First-principles data

Task: estimate the GGA-PBEsol result for RuCo$_3$GeSi$_3$ (R3).
Answer: net magnetic moment 0.11 μB/atom

Task: estimate the r²SCAN result for Al2GaInSb4 (P-4m2).
Answer: volume 30.6 Å³/atom